Computed values

monoclinic HfO2, V(O)-W(Hf) pair, charge +1, spin 1/2, on the O site with 4 Hf at a mean 2.20 Å, about C1 symmetry, nucleus: O with 1 W at 1.94 Å and 2 Hf at 2.13 to 2.16 Å, 1.94 Å from the atom with the most spin; PBEsol on HSE06 geometries; isotropic hyperfine parameter a for ¹⁷O 2.61 MHz; A_dip(¹⁷O) (A∥ = A_iso + 2A_dip) -7.48 MHz; integrated spin magnetization in the atom's Voronoi volume 0.059 electrons
monoclinic ZrO2 (space group P21/c), Y(Zr)-Si(Zr) pair, charge 0, spin 1/2, about C1 symmetry, nucleus: O with 3 Zr at 2.10 to 2.22 Å and 1 O at 2.18 Å, 2.18 Å from the atom with the most spin; DD-PBE0 on HSE06 geometries (remark: a lower, rearranged state exists); isotropic hyperfine parameter a for ¹⁷O -54.6 MHz; A_dip(¹⁷O) (A∥ = A_iso + 2A_dip) -57.4 MHz; CQ(¹⁷O) -6.27 MHz; integrated spin magnetization in the atom's Voronoi volume 0.358 electrons
sapphire (Al2O3), V(Al)-Hf(Al) pair, charge 0, spin 1, about C1 symmetry, nucleus: O with 4 Al at 1.85 to 2.08 Å, 2.29 Å from the atom with the most spin; HSE; isotropic hyperfine parameter a for ¹⁷O -17.1 MHz; A_dip(¹⁷O) (A∥ = A_iso + 2A_dip) -12.0 MHz; CQ(¹⁷O) 3.43 MHz; EFG asymmetry (Vxx − Vyy)/Vzz 0.72; integrated spin magnetization in the atom's Voronoi volume 0.138 electrons; PAW-sphere s spin population of the atom 0.005 electrons